First-principles data

Task: estimate the r²SCAN+rVV10 with HSE06 band edges result for the Zr_Zn defect in ordered Mg₀.₅Zn₀.₅Se (#115) (atomically ordered alloy).
Answer: zero-phonon line for hole capture in charge state +1 1.58 eV, Franck–Condon shift for hole capture at charge +1 0.37 eV, ⟨ħω⟩ (h⁺ capture, initial q = +1) 28 meV, S (Huang–Rhys, lower bound) for h⁺ capture at q = +1 13.2, classical activation energy for non-radiative capture of a hole by the defect with charge +1 0.98 eV and photoluminescence linewidth at room temperature for recombination of a valence-band hole with the defect in charge state +1 0.34 eV

Q: What does HSE06 give for the Au_Mo defect in 3R-molybdenum disulphide (#160) (remark: a charge may not be stable)?
A: The zero-phonon line for hole capture in charge state -2 is 1.10 eV, the Franck–Condon shift for hole capture at charge -2 is 0.05 eV, the luminescence peak if a centre of charge -2 captures a hole radiatively is 1.05 eV and the photoluminescence linewidth at room temperature for recombination of a valence-band hole with the defect in charge state -2 is 0.12 eV.

Task: estimate the r²SCAN with HSE06 band edges result for the Cl_Sb defect in ordered AlSb₀.₁₂₅As₀.₈₇₅ (#216) (atomically ordered alloy) (remark: a charge may not be stable).
Answer: zero-phonon line for hole capture in charge state +1 1.26 eV

Q: What does HSE06 give for Fe on Al's site in Ga7AlAs8 (F-43m) (an ordered alloy) (remark: this method missed its lab check on levels)?
A: The no-phonon line energy for electron trapping by the defect in charge state 0 is 1.08 eV, the relaxation energy for electron capture in charge state 0 is 0.08 eV, the emission peak energy for radiative electron capture in charge state 0 is 1.01 eV and the spectral width of the emission at room temperature (e⁻ capture, initial q = 0) is 0.15 eV.

Task: estimate the HSE06 result for the Pt_Mg defect in ordered Mg₀.₅Zn₀.₅O (#26) (atomically ordered alloy).
Answer: zero-phonon line for hole capture in charge state 0 2.13 eV, Franck–Condon shift for hole capture at charge 0 1.00 eV, ⟨ħω⟩ (h⁺ capture, initial q = 0) 51 meV, classical activation energy for non-radiative capture of a hole by the defect with charge 0 0.32 eV, luminescence peak if a centre of charge 0 captures a hole radiatively 1.13 eV and photoluminescence linewidth at room temperature for recombination of a valence-band hole with the defect in charge state 0 0.61 eV

Task: estimate the HSE06 result for the Au_Al defect in ordered Sc₀.₁₂₅Al₀.₈₇₅N (#8) (ordered alloy, Wyckoff position 2a, coordinated by 4 N at an average distance of 1.91 Å).
Answer: no-phonon line energy for electron trapping by the defect in charge state -1 2.87 eV, relaxation energy for electron capture in charge state -1 0.58 eV, average phonon energy for electron capture in charge state -1 78 meV, lower limit of the Huang-Rhys parameter for electron capture at q = -1 7.4, classical ΔEb for nonradiative electron capture at charge -1 2.25 eV and emission peak energy for radiative electron capture in charge state -1 2.29 eV

Q: What does r²SCAN with HSE06 band edges give for the Sb_In defect in ordered In₀.₅Al₀.₅P (#115)?
A: The zero-phonon line for hole capture in charge state 0 is 1.34 eV, the Franck–Condon shift for hole capture at charge 0 is 0.23 eV, the ⟨ħω⟩ (h⁺ capture, initial q = 0) is 36 meV, the S (Huang–Rhys, lower bound) for h⁺ capture at q = 0 is 6.3, the classical activation energy for non-radiative capture of a hole by the defect with charge 0 is 1.36 eV and the photoluminescence linewidth at room temperature for recombination of a valence-band hole with the defect in charge state 0 is 0.27 eV.

Q: What does DD-RSH-CAM give for Ag on Pb's site in Pb2ZrTiO6 (R3m) (on the 3a site with 9 O neighbours at a mean 2.77 Å) (remark: a charge may not be stable; this method missed its lab check on levels)?
A: The zero-phonon line for hole capture in charge state -2 is 3.34 eV, the Franck–Condon shift for hole capture at charge -2 is 1.01 eV, the ⟨ħω⟩ (h⁺ capture, initial q = -2) is 80 meV, the classical activation energy for non-radiative capture of a hole by the defect with charge -2 is 1.34 eV, the luminescence peak if a centre of charge -2 captures a hole radiatively is 2.33 eV and the photoluminescence linewidth at room temperature for recombination of a valence-band hole with the defect in charge state -2 is 0.70 eV.

Task: estimate the DD-RSH-CAM result for the Ca_Al defect in aluminum antimonide (remark: a charge may not be stable; this method missed its lab check on levels).
Answer: no-phonon line energy for electron trapping by the defect in charge state 0 1.56 eV

Q: What does HSE06 give for the Co_Hf defect in 1T-hafnium disulphide (remark: this method missed its lab check on levels)?
A: The no-phonon line energy for electron trapping by the defect in charge state 0 is 1.48 eV, the relaxation energy for electron capture in charge state 0 is 0.28 eV, the average phonon energy for electron capture in charge state 0 is 27 meV, the lower limit of the Huang-Rhys parameter for electron capture at q = 0 is 10.5, the classical ΔEb for nonradiative electron capture at charge 0 is 1.26 eV and the emission peak energy for radiative electron capture in charge state 0 is 1.20 eV.

Task: estimate the HSE06 result for Ta on Al's site in InAl3P4 (P-43m) (an ordered alloy).
Answer: zero-phonon line for hole capture in charge state 0 1.33 eV, Franck–Condon shift for hole capture at charge 0 0.13 eV, luminescence peak if a centre of charge 0 captures a hole radiatively 1.19 eV and photoluminescence linewidth at room temperature for recombination of a valence-band hole with the defect in charge state 0 0.20 eV

Task: estimate the DD-RSH-CAM result for K on Y's site in rhombohedral YOF (R-3m).
Answer: no-phonon line energy for electron trapping by the defect in charge state -1 5.45 eV, relaxation energy for electron capture in charge state -1 1.69 eV, average phonon energy for electron capture in charge state -1 43 meV, lower limit of the Huang-Rhys parameter for electron capture at q = -1 39.3, classical ΔEb for nonradiative electron capture at charge -1 2.09 eV and emission peak energy for radiative electron capture in charge state -1 3.76 eV

Q: What does r²SCAN with HSE06 band edges give for the Auᵢ defect in c-boron nitride (remark: a lower state may be missing; not converged with the cell's size; the guest may have taken a host atom's site)?
A: The zero-phonon line for hole capture in charge state -1 is 3.06 eV, the Franck–Condon shift for hole capture at charge -1 is 0.56 eV, the ⟨ħω⟩ (h⁺ capture, initial q = -1) is 115 meV, the S (Huang–Rhys, lower bound) for h⁺ capture at q = -1 is 4.8, the classical activation energy for non-radiative capture of a hole by the defect with charge -1 is 2.80 eV and the photoluminescence linewidth at room temperature for recombination of a valence-band hole with the defect in charge state -1 is 0.60 eV.

Task: estimate the DD-RSH-CAM result for the H_Sb defect in ordered Ga₀.₅Al₀.₅Sb (#115) (atomically ordered alloy) (remark: a charge may not be stable).
Answer: zero-phonon line for hole capture in charge state -1 0.64 eV, Franck–Condon shift for hole capture at charge -1 0.33 eV and classical activation energy for non-radiative capture of a hole by the defect with charge -1 0.07 eV

Task: estimate the r²SCAN with HSE06 band edges result for the Clᵢ defect in zircon (ZrSiO₄) (remark: a lower state may be missing).
Answer: no-phonon line energy for electron trapping by the defect in charge state 0 3.87 eV, relaxation energy for electron capture in charge state 0 1.78 eV, average phonon energy for electron capture in charge state 0 61 meV, lower limit of the Huang-Rhys parameter for electron capture at q = 0 29.2, classical ΔEb for nonradiative electron capture at charge 0 0.61 eV and spectral width of the emission at room temperature (e⁻ capture, initial q = 0) 0.85 eV

Task: estimate the r²SCAN+rVV10 with HSE06 band edges result for the B_Se defect in cristobalite-like germanium diselenide (#122) (remark: a charge may not be stable).
Answer: zero-phonon line for hole capture in charge state -2 1.76 eV, Franck–Condon shift for hole capture at charge -2 0.39 eV and photoluminescence linewidth at room temperature for recombination of a valence-band hole with the defect in charge state -2 0.34 eV

Q: What does r²SCAN with HSE06 band edges give for the Cuᵢ defect in rutile germania (remark: a lower state may be missing)?
A: The zero-phonon line for hole capture in charge state +1 is 2.45 eV, the Franck–Condon shift for hole capture at charge +1 is 1.57 eV and the classical activation energy for non-radiative capture of a hole by the defect with charge +1 is 0.12 eV.

Q: What does r²SCAN+rVV10 with HSE06 band edges give for the Bi_S defect in ordered GeSe₀.₂₅S₀.₇₅ (#2) (ordered-alloy cell, site 2i, Ge coordination number 3, mean interatomic distance to these Ge atoms 2.43 Å) (remark: this method missed its lab check on levels)?
A: The no-phonon line energy for electron trapping by the defect in charge state 0 is 1.09 eV, the relaxation energy for electron capture in charge state 0 is 0.20 eV, the average phonon energy for electron capture in charge state 0 is 19 meV, the lower limit of the Huang-Rhys parameter for electron capture at q = 0 is 10.7, the classical ΔEb for nonradiative electron capture at charge 0 is 0.97 eV and the spectral width of the emission at room temperature (e⁻ capture, initial q = 0) is 0.25 eV.

Q: What does r²SCAN+rVV10 with HSE06 band edges give for the F_As defect in ordered AlSb₀.₇₅As₀.₂₅ (#215) (atomically ordered alloy)?
A: The no-phonon line energy for electron trapping by the defect in charge state +2 is 0.86 eV, the relaxation energy for electron capture in charge state +2 is 0.28 eV, the average phonon energy for electron capture in charge state +2 is 13 meV, the lower limit of the Huang-Rhys parameter for electron capture at q = +2 is 21.3, the classical ΔEb for nonradiative electron capture at charge +2 is 0.30 eV and the spectral width of the emission at room temperature (e⁻ capture, initial q = +2) is 0.29 eV.

Task: estimate the HSE06 result for the Rh_Be defect in wurtzite beryllia (#186).
Answer: zero-phonon line for hole capture in charge state -1 5.28 eV, Franck–Condon shift for hole capture at charge -1 1.02 eV, ⟨ħω⟩ (h⁺ capture, initial q = -1) 106 meV, S (Huang–Rhys, lower bound) for h⁺ capture at q = -1 9.7, classical activation energy for non-radiative capture of a hole by the defect with charge -1 4.43 eV and luminescence peak if a centre of charge -1 captures a hole radiatively 4.26 eV

Q: What does r²SCAN with HSE06 band edges give for vanadium at the tungsten position in tungsten(VI) oxide (#14) (remark: this method missed its lab check on levels)?
A: The no-phonon line energy for electron trapping by the defect in charge state 0 is 2.28 eV, the relaxation energy for electron capture in charge state 0 is 0.44 eV, the average phonon energy for electron capture in charge state 0 is 53 meV, the classical ΔEb for nonradiative electron capture at charge 0 is 1.94 eV and the spectral width of the emission at room temperature (e⁻ capture, initial q = 0) is 0.41 eV.

Task: estimate the r²SCAN with HSE06 band edges result for the Znᵢ defect in cubic diamond (carbon) (remark: a lower state may be missing; not converged with the cell's size).
Answer: zero-phonon line for hole capture in charge state -1 2.81 eV, Franck–Condon shift for hole capture at charge -1 0.30 eV, ⟨ħω⟩ (h⁺ capture, initial q = -1) 82 meV, S (Huang–Rhys, lower bound) for h⁺ capture at q = -1 3.7, classical activation energy for non-radiative capture of a hole by the defect with charge -1 5.22 eV and photoluminescence linewidth at room temperature for recombination of a valence-band hole with the defect in charge state -1 0.39 eV